{"formula": "Mg2SSe", "sg": "R-3m", "case": "pressure: 10 GPa", "xc": "DFT-r2SCAN", "unit-cell parameter a [Å]": 3.634, "length of lattice vector c [Å]": 17.80, "density [g cm⁻³]": 3.905, "average nearest-neighbor distance [Å]": 2.553, "shortest Se nearest-neighbour distance [Å]": 2.605, "maximum distance from Se to its first-shell neighbors [Å]": 2.605}